Simulation summary

We ran PBEsol on intermetallic HfIrPtNi (space group #47) and found that its bulk modulus K is 252 GPa.
We ran r²SCAN on LiZn2AlS4 (lithium zinc aluminum sulfide) (space group #121) and found that its computed minimum direct band gap is 3.503 eV.